1. SrF₄ in C2/m, p-type conduction: HSE06 with spin–orbit coupling S (300 K, doping 1e+18 cm⁻³) 741 μV/K, S (300 K, doping 1e+19 cm⁻³) 543 μV/K, S (300 K, doping 1e+20 cm⁻³) 349 μV/K, S (300 K, doping 1e+21 cm⁻³) 181 μV/K